First-principles data

According to r²SCAN, an In atom (bonded to 4 O; 3.66 Å from the defect) at interstitial H (charge +1; as a hydroxyl; nearest metals Zn at 2.4 Å, Zn at 2.5 Å, Zn at 2.7 Å, In at 3.1 Å and Ga at 3.4 Å) in amorphous InGaZnO4 of low density (5.53 g/cm³) (remark: not checked against measurements; a learned potential made the glass; includes a lasting rearrangement of the glass; without the cell's charged background, about 0.2 eV higher per unit of positive charge; with the core hole its sign may differ) has an In 1s binding energy shift in the initial-state approximation, relative to the In mean in the pristine film of 0.37 eV and an initial-state chemical shift of the In 1s XPS binding energy from the same atom's defect-free value of 0.17 eV.